ordered GaSe1.75S0.25 in P1, #1 by GGA-PBEsol (remark: doubtful) -> direction-averaged optical dielectric constant 10.56, directionally averaged long-wavelength refractive index 3.250
Y2PdAg in P4/mmm, #123 by BLYP+U -> theoretical VBM–CBM gap 0.00 eV
LuScGe2 in Amm2, #38 by WC -> average DOS within approximately ±0.2 eV of the Fermi level 0.484 states/eV per atom, ⟨vF⟩ 4.742 10⁵ m/s
HfSnZrSe5Te in Cm, #8 by vdW-DF-cx -> theoretical VBM–CBM gap 0.00 eV
TiCuAu in I4mm, #107 by MACE-MPA-0 (machine-learned potential) -> atomic volume 15.3 Å3/atom
V2MoO8 in Cmm2, #35, +2% uniaxial strain along [001] by HSE (remark: doubtful: it relaxed to a cell whose proportions differ from the given one's by over 8%) -> theoretical VBM–CBM gap 2.69 eV
WPt in Amm2, #38 by HSE -> ΔHf -0.21 eV/atom
VRh2Ag in Ama2, #40 by PET-OMat-S (machine-learned potential) -> ΔHf -0.06 eV/atom
Mg2YAg3 in P4/mmm, #123 by PET-MAD-S 1.6 (machine-learned potential) -> lowest zone-center optical phonon frequency (negative if imaginary) 70.54 1/cm
Al3PAsSb in C222, -2% uniaxial strain along [010] by GGA-PBEsol -> strain energy 1.919 meV atom⁻¹, stress along the uniaxial loading direction (positive for tension) -1.226 GPa
In2B5N6P in R3m by MS-B86bl -> atomic volume 9.3 Å3/atom
SrPt3In2 in P6/mmm by PBEsol+SOC -> average DOS within approximately ±0.2 eV of the Fermi level 0.289 states/eV per atom